Simulation summary

1. LaRuSi (space group P4/nmm), -1.5% biaxial strain in the (001) plane: SevenNet-0 (machine-learned potential) (remark: without LO-TO splitting) highest-frequency Γ mode without LO–TO splitting 310 1/cm
2. ThGa$_{2}$ (space group P6/mmm), -1.5% biaxial strain in the (0001) plane: DFT-PBEsol (remark: without LO-TO splitting) highest-frequency Γ mode without LO–TO splitting 285 1/cm
3. cubic LaAlO3 (space group Pm-3m), -2% biaxial strain in the (111) plane: DFT-PBEsol (remark: without LO-TO splitting) highest-frequency Γ mode without LO–TO splitting 725 1/cm
4. NbTiO$_{4}$ (space group Pc): MACE-MPA-0 (machine-learned potential) (remark: without LO-TO splitting) highest-frequency Γ mode without LO–TO splitting 540 1/cm
5. LaFeSi (space group P4/nmm), -4.5% uniaxial strain along [001], other dimensions held: SevenNet-0 (machine-learned potential) (remark: without LO-TO splitting) highest-frequency Γ mode without LO–TO splitting 389 1/cm
6. CuPt-ordered In$_{0.5}$Ga$_{0.5}$As: DFT-r2SCAN (remark: without LO-TO splitting) highest-frequency Γ mode without LO–TO splitting 248 1/cm
7. CoNiAl (space group I4mm): SevenNet-l3i5 (machine-learned potential) (remark: doubtful: it relaxed to a cell whose proportions differ from the given one's by over 8%; without LO-TO splitting) highest-frequency Γ mode without LO–TO splitting 355 1/cm
8. ordered ZnSe$_{0.5}$S$_{0.5}$ (space group P3m1), +2% uniaxial strain along [11-20], other dimensions held: DFT-PBEsol (remark: without LO-TO splitting) highest-frequency Γ mode without LO–TO splitting 323 1/cm